DFT-PBEsol predicts that LiTaRuSi [F-43m] has a cell volume per atom of 13.4 Å3/atom.
DFT-r2SCAN gives BeZnS2 [Pmc21] (remark: doubtful) a me* of 0.39 m_e.